Computed values

With r²SCAN+rVV10, we obtain for a surface Si atom (bonded to 3 C, and to F of the adsorbate; level with the adsorbate-free surface's top heavy atom) beside reacted HF (split into F (on Si) and H (on C)) on bare 4H-SiC(11-20) (coverage 0.93 per nm²) (remark: other products may be lower) a distance from Si to its nearest bonded C neighbour of 1.81 angstrom, a length of the longest silicon–carbon bond of 1.90 angstrom and an interatomic distance of the Si-F bond (substrate to adsorbate) of 1.59 angstrom. Calculations on an In atom (bonded to 5 O; to 6 O without the defect; 2.45 Å from the defect) at an O vacancy holding two H (charge +2; as one H on metal and a hydroxyl; the missing O was bonded to 3 In and 1 Ga; nearest metals In at 2.1 Å, Ga at 2.2 Å, In at 2.2 Å, In at 2.5 Å and In at 3.4 Å) in amorphous In-Ga-O with In:Ga = 3:1 with r2SCAN (remark: such values missed their lab check, which had only other elements; a learned potential made the glass) yield a ¹¹⁵In quadrupolar coupling constant C_Q of -245 MHz and a quadrupolar asymmetry parameter ηQ of 0.65. Calculations on one V atom on free-standing nanoporous graphene with a F-terminated one-ring pore (6 C atoms removed, 6 rim atoms each bonded to one F) with r²SCAN+rVV10 (remark: this method missed its lab check) yield a saddle-point energy for permeation relative to the free atom of -1.27 eV, an energy of the penetration transition state referenced to bulk V of 3.64 eV and an energy at the top of the pass-through path measured from the adatom state on the pristine monolayer of -0.19 eV. With HSE06, we obtain for a defect pair of fluorine replacing oxygen and gallium replacing aluminum in alpha-aluminum(III) oxide (space group R-3c, no. 167) (charge 0, spin 1/2, about C1 symmetry, nucleus: F with 3 Al at 1.80 to 2.10 Å, part of the defect, 2.29 Å from the atom with the most spin) (remark: this charge is never the stable one) a Voronoi spin population of the atom of 0.114 electrons, a s-orbital spin population in the atom's PAW sphere of 0.013 electrons and a p-projected spin magnetization within the atom's PAW sphere of 0.040 electrons. With harmonic transition-state theory on r²SCAN+rVV10//rev-vdW-DF2, we obtain for SiH3Cl* → SiH3* + Cl* over Si-terminated Mo3Si(110) in the presence of 3.7 N(CH3)2 per nm² (supercell area of 1.35 nm²) (remark: the same calculation in rev-vdW-DF2 missed its lab check on clean surfaces' barriers; the layer rearranges into a higher form than its reference, and a lower one may exist; the search may have missed a lower arrangement of the layer) a base-10 logarithm of the per-site reverse rate constant in s⁻¹ at 300 °C and unit coverages of 11.7 and a decadic logarithm of the reactive sticking coefficient at 300 °C in the absence of blocking by the layer of 0.0. Calculations on the band of the Hf-O stretch of OH bonded to Hf (mixed with the bend of OH bonded to Hf; the lower in wavenumber of 2 such; one mode per cell) at the reacting site before the step O-Hf(C5H5)(OH)2* + H2O → O-Hf(OH)3* + CpH (earlier: HfCp(NMe2)3 binds at O-H and loses NMe2 as HNMe2, then H2O replaces the grafted group's NMe2 with OH, releasing HNMe2 (twice)) on α-cristobalite SiO2(101) with 4.9 single silanols per nm² (1.6 nm² cell) with rev-vdW-DF2 (remark: such values missed their lab check in r2SCAN+rVV10; less sure, as it couples to atoms that were held) yield a harmonic frequency of 590 cm-1. With r²SCAN+rVV10, we obtain for AsH3 adsorbate on the clean (111) surface of palladium (undissociated, 0.95 molecules/nm²) (remark: this method missed its lab check; at best metastable, as a reacted form is lower in r2SCAN+rVV10) an E_ads (negative for stable adsorption) of -1.46 eV. With one-shot HSE06 on r²SCAN+rVV10 orbitals and geometries, we obtain for a free-standing Hf0.5Zr0.5O2 slab (parent phase: antipolar orthorhombic Pbca, orientation: (210), cation layers: 8) (orientation given in the axes of a 10.0 × 5.2 × 5.1 Å cell, Hf planes alternating with Zr planes, 3 H2O per surface, in-plane cell area 73 Å²) (remark: not checked against measurements; sensitive to the arrangement of H; the k-mesh can miss a band edge) an ionization potential (IP) at the face with the higher vacuum level of 7.02 eV, an ionisation energy I measured to the lower of the slab's two vacuum levels of 6.94 eV, an electron affinity referenced to the higher of the slab's two vacuum levels of 1.70 eV, an electron affinity Eea of the termination with the lower vacuum energy of 1.63 eV and a theoretical VBM–CBM gap (counting any surface states) of 5.3 eV. With LAK ΔSCF on r²SCAN geometries, we obtain for the O atom (of those within 4 Å) whose 1s level changes most at interstitial H (charge -1) in a-InGaZnO (In:Ga:Zn = 1:3:2) (remark: not checked against measurements; a learned potential made the glass; without the cell's charged background, about 0.2 eV higher per unit of positive charge; some sites aren't minima in HSE06; some sites include a lasting rearrangement of the glass; most sites probably have a lower form) a mean O 1s binding energy of the 6 sites bound to 1 In, 1 Ga and 1 Zn minus that of all O atoms in the defect-free film of -0.74 eV and a mean O 1s binding energy of the 4 sites bound to 1 In, 1 Ga and 2 Zn minus that of all O atoms in the defect-free film of -0.50 eV. With r²SCAN with semicore states, we obtain for an O atom (bonded to 3 In and 1 Zn at 2.08 to 2.40 Å) in amorphous In-Ga-Zn oxide (In:Ga:Zn = 5:1:6) (defect-free, quenched sample 7) (remark: such values missed their lab check; a learned potential made the glass) a ¹⁷O C_Q of 3.60 MHz. With r²SCAN+rVV10, we obtain for a single P adatom on clean NiAl(110) (remark: not checked against measurements) an adatom adsorption energy E_ads (gas-phase atom as zero, negative if bound) of -4.545 eV. With r2SCAN, we obtain for tungsten monocarbide (space group P-6m2, no. 187) (structure type WC, [0001] tensile test with a constant 2 GPa equal triaxial tensile prestress, otherwise relaxed, stress and strain zeroed after prestressing) a smallest Christoffel matrix eigenvalue ρv² over all directions at 10% tensile strain of 191.6 GPa. Calculations on a surface Ge atom (bonded to 3 Ge, and to S of the adsorbate; 0.7 Å below the adsorbate-free surface's top heavy atom) beside intact adsorbed H2S on bare Ge(100), with buckled dimers (p(2×2)) (coverage 0.78 per nm²) with PBEsol ΔSCF on r²SCAN+rVV10 geometries (remark: its lab check passed, but had no case like this; a 3p hole stands in for the 3d one) yield a binding energy Eb of the germanium 3d5/2 level with respect to the vacuum level of the surface without adsorbates (calibrated to one measured line) of 34.15 eV and a Ge 3d5/2 binding energy shift relative to the substrate peak of 0.32 eV. With r2SCAN, we obtain for interstitial H near the interface of SiO2 on relaxed Si0.75Ge0.25(001) (8.6-Å depth in Si0.75Ge0.25 relative to interface 1, 2 Si first neighbours at q = +1 versus 1 at q = -1) (remark: one site in one model; its depth differs with its charge; the same calculation in HSE06 missed its lab check) a spacing of the (q/q−1) and (q+1/q) charge transition levels, U_eff = ε(q/q−1) − ε(q+1/q), at q = 0 of -0.33 eV. Calculations on a Ga atom (bonded to 5 O and 1 H; to 5 O without the defect; 2.10 Å from the defect) at an O vacancy with one H 3.9 Å away (charge -1; as H on metal; the missing O was bonded to 1 In, 2 Ga and 1 Zn; the metals nearest to the vacant site are Zn at 1.5 Å, Ga at 1.8 Å, Ga at 2.1 Å, Zn at 2.6 Å and In at 3.6 Å) in a-InGaZnO (In:Ga:Zn = 2:3:1) with r2SCAN (remark: such values missed their lab check; a learned potential made the glass; metals trap two of the electrons, and in HSE06 such forms are almost never as stable as charge +1) yield a C_Q (e²qQ/h) of ⁷¹Ga of 21.0 MHz and a quadrupolar asymmetry parameter ηQ of 0.39. Calculations on a suspended (110)-oriented film, 2.96 nm in thickness, of elemental rhodium (space group Fm-3m, no. 225) (thickness of 22 atomic planes) with PBEsol on rescaled r²SCAN geometries (remark: not checked against measurements) yield an energy per atom relative to the bulk crystal at 0 K of 0.163 eV per atom and an excess energy normalized by the nominal surface area at 0 K of 2.84 J m-2. With r²SCAN on HSE06 geometries, we obtain for As on O's site in bixbyite In2O3 (space group Ia-3) (charge +2, spin 1/2, about C1 symmetry, nucleus: In with 4 O at 2.06 to 2.17 Å and 1 As at 2.43 Å, 2.43 Å from the atom with the most spin) (remark: this charge is never the stable one) a CQ(¹¹⁵In) of -175 MHz and a Voronoi spin population of the atom of 0.005 electrons. Calculations on the band of the N-H stretch of weakly hydrogen-bonded NH bonded to Ru and Si (one mode per cell) at the reacting site after the step N-H* + Ru(EtCp)(dmpd) → N-Ru(EtCp)* + Hdmpd (dmpd = 2,4-dimethylpentadienyl) on β-Si3N4(0001) functionalized with NH2 at 6.0/nm² and NH at 6.0/nm² (1.5 nm² surface cell) with PBEsol (remark: not checked against measurements; the product may have lower forms) yield an IR intensity per cell with the field normal to the surface of 6.1 km/mol. Calculations on sequential thermal exposure of Sc/Si-terminated ScSi(010) (axes c < a < b) to ScBr3 and then SiH3N(CH3)2 for ScSi ALD (doses: 10 Pa for 2 s then 100 Pa for 10 s, with 5 s purges) with a mean-field microkinetic model on optB88-vdW//rev-vdW-DF2 (worse than guessing on published processes) (remark: this model missed its lab check; the model has no silicide that is richer in Si; no growth of ScSi; that may be false, as this functional puts deposition too far uphill) yield a net number of Sc atoms deposited per unit area per cycle at 100 °C of 0.00 atoms/nm², a net number of Sc atoms deposited per unit area per cycle at 200 °C of 0.00 atoms/nm² and a net number of Sc atoms deposited per unit area per cycle at 300 °C of 0.00 atoms/nm². With HSE06 ΔSCF on r²SCAN geometries, we obtain for a Zn atom (neighbours O at 1.92, 1.93, 2.02 and 2.03 Å; nearest metal Zn at 2.74 Å; 2.27 Å from the defect) at interstitial H (charge +1; as a hydroxyl; nearest metals Zn at 2.3 Å, In at 2.4 Å, In at 2.6 Å, In at 2.7 Å and In at 3.5 Å) in a-InGaZnO (In:Ga:Zn = 3:2:1) (remark: not checked against measurements; a learned potential made the glass; without the cell's charged background, about 0.2 eV higher per unit of positive charge) a Zn 2p XPS binding energy shift vs. the mean over Zn atoms in the defect-free film of 0.18 eV. Calculations on Mo(N(CH3)2)4* → Mo(CH3NCH2)(N(CH3)2)3* + H* on Al-precovered Mo(110) (14.3 Al/nm²) (supercell area of 1.75 nm²) with optB88-vdW//rev-vdW-DF2 (remark: the same calculation in rev-vdW-DF2 missed its lab check on clean surfaces' barriers; the barrier may be too high, as the path starts above the reactants' lowest state; it binds differently on the clean surface) yield a change in transition-state energy from the clean surface, with both energies relative to the gas of 3.27 eV. Calculations on the band of the bend of OH bonded to Ga and In (one mode per cell) at the reacting site before the step O-H* + TiCl4 → O-TiCl3* + HCl on a-InGaZnO4 (6.9 OH/nm²) (1.2 nm² surface cell) with r²SCAN+rVV10 (remark: not checked against measurements; one small patch, and a learned potential made the glass) yield an IR intensity per cell with the field normal to the surface of 8.5 km/mol. Calculations on an ordered monolayer of the thiol C6H6S (R-SH → RS* + H*, R = phenyl, H* on a surface anion) on uncoated wurtzite-phase ZnO (10-10) (molecular coverage 2.39 nm⁻², 2 per periodic cell) with optB88-vdW on rev-vdW-DF2 geometries (remark: not checked against measurements) yield a reaction energy per molecule relative to the uncoated surface and gas-phase molecules (negative = favorable) of -2.51 eV. With rev-vdW-DF2//r²SCAN+rVV10, we obtain for the reaction O-H* + InMe3 → O-InMe2* + CH4 (first ligand exchange) on OH/H-terminated GaAs(110), with one OH per surface Ga and one H per surface As (1.35 nm² supercell) (remark: not checked against measurements) an E_ads before reaction (negative = bound) of -0.92 eV, a reaction energy from separated reactants to separated products of -1.58 eV, a pre-desorption reaction energy, from separated reactants to adsorbed products of -1.74 eV and a desorption energy of the gaseous product of 0.17 eV.